Computed values

With r²SCAN+D4+SOC, we obtain for substitutional Na on the Sr site (Na_Sr) in monoclinic SrZnF5 [No. 15] (sublattice concentration 1/4) (remark: doubtful: the average over energy may be far from the value at the Fermi level itself, and can even change the other way) a density of states within about 0.4 eV of the Fermi level of 0.643 states/eV per atom. With HISS, we obtain for V7Ir [Im-3m] a density of states within about 0.4 eV of the Fermi level of 0.878 states/eV per atom. Calculations on substitutional B on the N site (B_N) (site 1 of 5) in triclinic Ti2Nb4CN5 [No. 1] (sublattice concentration 1/15) with PBEsol yield a density of states within about 0.4 eV of the Fermi level of 0.413 states/eV per atom. Calculations on the neutral La self-interstitial (La_i) in tetragonal La2AuGa7 [No. 115] (30-atom simulation cell) with r²SCAN+D4 yield a density of states within about 0.4 eV of the Fermi level of 0.338 states/eV per atom. With vdW-DF, we obtain for monoclinic PdNi7Ge4 [No. 6] a density of states within about 0.4 eV of the Fermi level of 0.461 states/eV per atom. With PBEsol, we obtain for tetragonal YCu4Al2 [No. 139] a density of states within about 0.4 eV of the Fermi level of 0.364 states/eV per atom. Calculations on substitutional Al on the Ga site (Al_Ga) in tetragonal FeCo5Ga2 [No. 139] (sublattice concentration 1/8) with r2SCAN yield a density of states within about 0.4 eV of the Fermi level of 0.601 states/eV per atom, a spin polarisation near the Fermi level of -47.65 %, a net spin moment of the cell of 43.57 μB and a largest spin moment on one atom of 3.071 μB. Calculations on tetragonal MgAgBi [No. 129] with PBEsol yield a density of states within about 0.4 eV of the Fermi level of 0.229 states/eV per atom. Calculations on a neutral W vacancy (V_W) in tetragonal WPd6In [No. 123] (32-atom simulation cell) with PBEsol yield a density of states within about 0.4 eV of the Fermi level of 0.458 states/eV per atom. With r2SCAN, we obtain for triclinic Zr8ZnCd3O2 [No. 1] a density of states within about 0.4 eV of the Fermi level of 0.747 states/eV per atom and an energy of mixing from Zr4Zn2O and Zr4Cd2O in the C2/m structure of 15.00 meV/atom. Calculations on substitutional N on the C site (N_C) (site 3 of 8) in trigonal Ta3Si5C8 [No. 156] (x_N = 12.5%) with HSE06 yield a density of states within about 0.4 eV of the Fermi level of 0.234 states/eV per atom. With r²SCAN+SOC, we obtain for substitutional Si on the Al site (Si_Al) in monoclinic Zr5Cu2Al [No. 12] (sublattice concentration 1/4) a density of states within about 0.4 eV of the Fermi level of 0.809 states/eV per atom. Calculations on substitutional Pb on the Au site (Pb_Au) (next to 9 Au and 3 Sn) in ζ′-Au5Sn (sublattice concentration 1/20) with LDA (remark: doubtful) yield a density of states within about 0.4 eV of the Fermi level of 0.293 states/eV per atom. With PBEsol, we obtain for monoclinic ZrAu6Ag [No. 12] a density of states within about 0.4 eV of the Fermi level of 0.400 states/eV per atom. With r2SCAN, we obtain for substitutional Cd on the W site (Cd_W) in hexagonal WN [No. 187] (sublattice concentration 1/18) a density of states within about 0.4 eV of the Fermi level of 0.373 states/eV per atom. Calculations on PtSe [Fm-3m] with BEEF-vdW yield a density of states within about 0.4 eV of the Fermi level of 0.546 states/eV per atom, a shear modulus (Hill average) of 30.50 GPa, a Young's modulus (Hill average) of 84.14 GPa, an elastic constant C11 of 231.2 GPa, an elastic constant C12 of 58.69 GPa and an elastic constant C44 of 12.50 GPa. With PBEsol, we obtain for substitutional B on the C site (B_C) (next to 3 Hf and 3 Zr) in rhombohedral Hf3ZrC2N2 [No. 160] (sublattice concentration 1/8) a density of states within about 0.4 eV of the Fermi level of 0.228 states/eV per atom. Calculations on monoclinic FeRuP2 [No. 5] with vdW-DF2 yield a density of states within about 0.4 eV of the Fermi level of 0.788 states/eV per atom. Calculations on monoclinic Ca2La2InSnGe4 [No. 10] with r2SCAN yield a density of states within about 0.4 eV of the Fermi level of 0.351 states/eV per atom and an energy of mixing from La4InSnGe4 and Ca4InSnGe4 in the P4/m structure of -19.45 meV/atom. With PBEsol, we obtain for 1T-NbS2 [No. 164] a density of states within about 0.4 eV of the Fermi level of 0.531 states/eV per atom. Calculations on a neutral Si vacancy (V_Si) (10-fold site) in monoclinic HfTi3C2Si2 [No. 6] (32-atom simulation cell) with HSE06 yield a density of states within about 0.4 eV of the Fermi level of 0.333 states/eV per atom. Calculations on Hf substituting for Ta in Ta2V2C3 [P-1] (1 in 10) with vdW-DF3-opt1 yield a density of states within about 0.4 eV of the Fermi level of 0.500 states/eV per atom. Calculations on substitutional Hf on the Sc site (Hf_Sc) in rhombohedral Sc2Pt3Al [No. 166] (x_Hf = 6.25%) with PBEsol yield a density of states within about 0.4 eV of the Fermi level of 0.587 states/eV per atom. With r2SCAN, we obtain for a neutral Sb vacancy (V_Sb) in tetragonal Ca4GaSb [No. 123] (24-atom simulation cell) a density of states within about 0.4 eV of the Fermi level of 0.374 states/eV per atom.